[r²SCAN] Cu2 Ga1 O4 Sc1 in #166, (1,1) superlattice: mass per unit volume = 5.332 g cm⁻³, mean nearest-neighbour distance = 1.894 angstrom, a-axis length = 3.099 angstrom, unit cell dimension c = 34.34 angstrom, mean Ga–neighbor distance (6 nearest neighbors) = 2.034 angstrom, mean Sc–neighbor distance (6 nearest neighbors) = 2.087 angstrom